First-principles data

Compound & Space group & Case & Theory & Mean distance to the nearest neighbour [Å] & Distance between the film's outermost nuclei [Å] & Shortest distance between two atoms [Å] \\
\hline
Rh2Al9(001) surface & No. 14 & 13.0 Å slab & DFT-PBEsol & 2.490 & 12.49 & 2.410 \\